CaCu2Se3SiTe (Cm, no. 8), Cm ordered phase, 44% dissimilar pairs | DFT-HSE06 (remark: doubtful: it includes the strain energy of another functional's geometry) | energy relative to the Cm order with 54% unlike pairs 4.984 meV/atom
CdHg2Se2Te3Zn2 (P1, no. 1), Cm ordered phase, 46% dissimilar pairs | Stillinger-Weber (force field) | energy relative to the Cm order with 54% unlike pairs -4.328 meV/atom
In8P3Sb5 (Cm), Cm order with 29% unlike pairs | DFT-r2SCAN | energy relative to the Cm order with 54% unlike pairs 8.467 meV/atom
GaN4Sc2Y (P1, no. 1), P1 ordered phase, 50% dissimilar pairs | TM (remark: doubtful: it includes the strain energy of another functional's geometry) | energy relative to the Cm order with 54% unlike pairs 10.66 meV/atom